Simulation summary

platinum (111) substrate carrying an adsorbed layer of atomic oxygen, 1.29 nm² cell by r2SCAN+rVV10//rev-vdW-DF2 -> mean formation energy per adsorbate at 0.8 per nm², against O2(g) -1.51 eV, mean formation energy per adsorbate at 2.3 per nm², against O2(g) -1.45 eV, mean formation energy per adsorbate at 4.7 per nm², against O2(g) -1.32 eV, mean formation energy per adsorbate at 7.0 per nm², against O2(g) -1.17 eV, mean formation energy per adsorbate at 9.3 per nm², against O2(g) -1.00 eV, mean formation energy per adsorbate at 14.8 per nm², against O2(g) -0.43 eV
an adlayer of atomic H on Al/Cu-terminated θ-CuAl2(101), 1.41 nm² cell by RPBE//rev-vdW-DF2 (remark: not checked against measurements; the surface itself rearranges; lies above a mixture of thinner and denser layers in rev-vdW-DF2) -> mean formation energy per adsorbate at 10.7 per nm², against H2(g) 0.04 eV, mean formation energy per adsorbate at 12.8 per nm², against H2(g) 0.04 eV
layer of adsorbed F atoms on Mo/Si-terminated tetragonal MoSi2(110), 1.25 nm² cell by optB88-vdW//rev-vdW-DF2 (remark: not checked against measurements) -> mean formation energy per adsorbate at 0.8 per nm², against F2(g) -3.81 eV, mean formation energy per adsorbate at 2.4 per nm², against F2(g) -3.78 eV, mean formation energy per adsorbate at 5.6 per nm², against F2(g) -3.70 eV, mean formation energy per adsorbate at 8.0 per nm², against F2(g) -3.66 eV, mean formation energy per adsorbate at 15.2 per nm², against F2(g) -3.33 eV
adlayer of dmap on Ni/Si-terminated NiSi(111), 1.54 nm² cell, dmap: 1-dimethylamino-2-propoxide by rev-vdW-DF2 (remark: not checked against measurements; lies above a mixture of thinner and denser layers in rev-vdW-DF2) -> mean formation energy per adsorbate at 3.2 per nm², referenced to CH4(g), H2O(g), NH3(g) and H2(g) 3.01 eV
Si-terminated C49-TiSi2(021) (lattice parameters a < c < b) covered with atomic oxygen, 1.36 nm² cell by RPBE//rev-vdW-DF2 (remark: not checked against measurements; the surface itself rearranges; may be far too high, as forms that rebuild the surface were set aside) -> mean formation energy per adsorbate at 14.7 per nm², against O2(g) -3.22 eV, mean formation energy per adsorbate at 16.9 per nm², against O2(g) -3.20 eV
(110) facet of NiAl, Al/Ni-terminated, with adsorbed NH2, 0.94 nm² cell by r2SCAN+rVV10//rev-vdW-DF2 (remark: not checked against measurements) -> average formation energy per adsorbate with respect to NH3 and H2 gases, 1.1 adsorbates/nm² -0.46 eV, average formation energy per adsorbate with respect to NH3 and H2 gases, 4.3 adsorbates/nm² -0.50 eV, average formation energy per adsorbate with respect to NH3 and H2 gases, 6.4 adsorbates/nm² -0.48 eV, average formation energy per adsorbate with respect to NH3 and H2 gases, 8.5 adsorbates/nm² -0.46 eV
an adlayer of CH3O on Rh(111), 1.01 nm² cell by optB88-vdW//rev-vdW-DF2 -> mean formation energy per adsorbate at 1.0 per nm², referenced to CH4(g), H2O(g) and H2(g) 0.76 eV, mean formation energy per adsorbate at 3.0 per nm², referenced to CH4(g), H2O(g) and H2(g) 0.79 eV, mean formation energy per adsorbate at 4.0 per nm², referenced to CH4(g), H2O(g) and H2(g) 0.80 eV, mean formation energy per adsorbate at 5.0 per nm², referenced to CH4(g), H2O(g) and H2(g) 0.88 eV, mean formation energy per adsorbate at 6.0 per nm², referenced to CH4(g), H2O(g) and H2(g) 0.90 eV, mean formation energy per adsorbate at 7.0 per nm², referenced to CH4(g), H2O(g) and H2(g) 0.92 eV
ruthenium (0001) substrate carrying an adsorbed layer of atomic chlorine, 1.02 nm² cell by rev-vdW-DF2 -> mean formation energy per adsorbate at 8.8 per nm², against Cl2(g) -2.20 eV, mean formation energy per adsorbate at 10.8 per nm², against Cl2(g) -1.94 eV, mean formation energy per adsorbate at 11.8 per nm², against Cl2(g) -1.86 eV
Si* on Si-terminated NbSi2(10-12), 1.53 nm² cell by RPBE//rev-vdW-DF2 (remark: not checked against measurements; the surface itself rearranges) -> average formation energy per adsorbate with respect to SiH4 and H2 gases, 2.0 adsorbates/nm² -0.22 eV, average formation energy per adsorbate with respect to SiH4 and H2 gases, 3.9 adsorbates/nm² -0.17 eV, average formation energy per adsorbate with respect to SiH4 and H2 gases, 5.9 adsorbates/nm² -0.17 eV
tungsten (110) substrate carrying an adsorbed layer of atomic boron, 1.14 nm² cell by r2SCAN+rVV10//rev-vdW-DF2 (remark: lies above a mixture of thinner and denser layers in rev-vdW-DF2) -> average formation energy per adsorbate with respect to BH3 and H2 gases, 2.6 adsorbates/nm² -1.58 eV, average formation energy per adsorbate with respect to BH3 and H2 gases, 10.5 adsorbates/nm² -1.58 eV, average formation energy per adsorbate with respect to BH3 and H2 gases, 14.1 adsorbates/nm² -1.52 eV, average formation energy per adsorbate with respect to BH3 and H2 gases, 22.0 adsorbates/nm² -1.46 eV
an adlayer of NH2 on Al-terminated γ-TiAl(110), 1.37 nm² cell by rev-vdW-DF2 (remark: not checked against measurements; the surface itself rearranges) -> average formation energy per adsorbate with respect to NH3 and H2 gases, 5.8 adsorbates/nm² -0.83 eV, average formation energy per adsorbate with respect to NH3 and H2 gases, 8.8 adsorbates/nm² -0.75 eV
atomic C adlayer on Si-terminated CoSi2(111), 1.12 nm² cell by optB88-vdW//rev-vdW-DF2 (remark: not checked against measurements; the surface itself rearranges; lies above a mixture of thinner and denser layers in rev-vdW-DF2) -> average formation energy per adsorbate with respect to CH4 and H2 gases, 3.6 adsorbates/nm² 2.66 eV, average formation energy per adsorbate with respect to CH4 and H2 gases, 5.4 adsorbates/nm² 2.66 eV, average formation energy per adsorbate with respect to CH4 and H2 gases, 8.1 adsorbates/nm² 2.55 eV